ordered Hf0.5Zr0.5O2 in Pc, No. 7, pair made of a missing O atom and Ga replacing Hf, O position, neighbour shell 2 Hf + 1 Zr averaging 2.11 Å, spin moment 0 μB at q = -1, 1 μB at q = -2 by HSE (remark: such energies were too low in their lab check) -> vertical photoionization energy for electron emission from charge state -2 1.40 eV